{"compound": "KMoReO7", "space_group": "Cmc21", "system": "(110) surface", "method": "r²SCAN+U+rVV10", "surface energy [J m-2]": 0.5}
{"compound": "monoclinic LiRbO2", "space_group": "C2/m", "method": "r2SCAN", "electron self-trapping energy [eV]": 2.23, "electron polaron level depth (E_CBM − ε_pol) [eV]": 3.73}
{"compound": "Rb2SiO3", "space_group": "Cmcm", "method": "r2SCAN", "calculated band gap [eV]": 4.2}
{"compound": "rhombohedral IrIn15O24", "space_group": "R-3", "method": "HSE06", "volume [A^3/atom]": 13}
{"compound": "rhombohedral ZnSc2SbI", "space_group": "R-3m", "method": "r2SCAN", "heat of formation [eV atom⁻¹]": -1.0}
{"compound": "Cs2WO4", "space_group": "C2", "method": "r²SCAN+rVV10", "ρ [g/cm3]": 5.32, "cohesive energy Ec [eV atom⁻¹]": 5.42}
{"compound": "V3TcMn2", "space_group": "Cmmm", "method": "r2SCAN", "heat of formation [eV atom⁻¹]": -0.3}
{"compound": "Ba8BiZn4W3O24", "space_group": "Pm-3m", "method": "r2SCAN", "calculated band gap [eV]": 0.0}